Computed values

- CCHO_ads on ruthenium (10-11): r2SCAN+rVV10//rev-vdW-DF2 (remark: the same calculation in rev-vdW-DF2 missed its lab check) formation energy (gas-phase references: CH4, H2O, H2) 1.85 eV